Calculated properties

| Formula | Space group | System | Theory | Dopant defect formation energy with EF at the centre of the gap [eV] |
|---|---|---|---|---|
| trigonal Sc2Ge3Br6Cl6 | P-31m, no. 162 | Ga-for-Ge substitution | the study of a defect (r2SCAN+rVV10, against HSE06's band edges) | 0.95 |